Simulation summary

formula, system, theory, remark, result
hydroxylated monoclinic ZrO2(-111) facet bearing 4.5 bridging OH groups per square nanometer, "reaction O-H* + HfCl4 → O-HfCl3* + HCl, cell footprint 1.33 nm²", r2SCAN+rVV10, -, "Hf-O distance of the bond formed in the reaction, in the product geometry 1.86 angstrom"
α-cristobalite SiO2(101) with 4.9 single silanols per nm², "reaction O-HfCl3* + MeOH → O-HfCl2(OMe)* + HCl (co-reactant's ligand exchange; following O-H* + HfCl4 → O-HfCl3* + HCl; the grafted Hf is bonded to one O and one OH of the surface), 1.63 nm² cell", r2SCAN+rVV10, -, "Hf–O distance for the bond formed in the reaction, in the product 1.95 angstrom"
"model native oxide of W: a-WO3, 4.1 OH nm⁻²", "reaction O-H* + HfCp(NMe2)3 → O-Hf(C5H5)(NMe2)2* + HNMe2 (HfCp(NMe2)3 = (cyclopentadienyl)tris(dimethylamido)hafnium), cell footprint 1.46 nm²", r2SCAN+rVV10, one patch of a glass that a learned potential made, "Hf-O distance of the bond formed in the reaction, in the product geometry 2.06 angstrom"
OH-terminated amorphous TiO2 (4.1 OH nm⁻²), "reaction O-H* + Hf(MeCp)2Me(OMe) → O-Hf(MeCp)2Me* + MeOH (Hf(MeCp)2Me(OMe) = methoxo(methyl)bis(methylcyclopentadienyl)hafnium), cell footprint 1.46 nm²", r2SCAN+rVV10, one patch of a glass that a learned potential made, "Hf-O distance of the bond formed in the reaction, in the product geometry 2.00 angstrom"
amorphous Ta2O5 with 4.7 OH per nm², "reaction O-H* + Hf(OiPr)4 → O-Hf(OiPr)3* + iPrOH (Hf(OiPr)4 = tetraisopropoxohafnium), 1.27 nm² cell", r2SCAN+rVV10, one patch of a glass that a learned potential made; the path is probably at a poor site; the slab has a lower form, "Hf-O distance of the bond formed in the reaction, in the product geometry 2.09 angstrom"
"native oxide of molybdenum, modeled as amorphous MoO3 with 4.1 OH per nm²", "reaction O-H* + HfCpCl3 → O-HfCl3* + CpH (HfCpCl3 = trichloro(cyclopentadienyl)hafnium), cell footprint 1.46 nm²", r2SCAN+rVV10, one patch of a glass that a learned potential made, "Hf-O distance of the bond formed in the reaction, in the product geometry 1.98 angstrom"
OH-terminated amorphous HfO2 (6.7 OH nm⁻²), "reaction HfCp(OMe)3 → Hf(C5H5)(OMe)2* + OMe* (HfCp(OMe)3 = (cyclopentadienyl)trimethoxohafnium), cell footprint 1.19 nm²", r2SCAN+rVV10, one patch of a glass that a learned potential made, length of the new Hf-O bond in the product (shorter of two) 2.00 Å; length of the new Hf-O bond in the product (longer of two) 2.08 Å
hydroxylated (0001) surface of α-Al2O3 with a bridging OH density of 15.3 nm⁻², "reaction O-H* + HfBr4 → O-HfBr3* + HBr (first ligand exchange), cell cross-section 1.37 nm² parallel to the surface", r2SCAN+rVV10, -, "Hf–O distance for the bond formed in the reaction, in the product 1.97 angstrom"